Computed values

splitting of surface-bound HCOOH into surface-bound HCOO and one H adatom on Mo(321) with C6H5C2H5 preadsorbed at an areal density of 1.2 nm⁻², 1.67 nm² cell, PhEt: ethylbenzene / r²SCAN+rVV10//rev-vdW-DF2 (remark: the same calculation in rev-vdW-DF2 missed its lab check on clean surfaces' barriers; any barrier to entering the layer is left out) / transition-state energy relative to the gas-phase reactant -1.57 eV